PBEsol+DMFT predicts that monoclinic Ag<sub>3</sub>CuNi (No. 8) (8 GPa) has a calculated VBM–CBM gap of 0.00 eV.

r2SCAN+D3(BJ) gives triclinic ScPS<sub>4</sub> (No. 2) a lattice parameter along the a axis of 6.190 Å, a b-axis length of 6.441 Å, a c-axis lattice parameter of 6.653 Å, a density of 2.592 g/cm^3, an average nearest-neighbor distance of 2.119 Å and a mean P–neighbor distance (4 nearest neighbors) of 2.041 Å.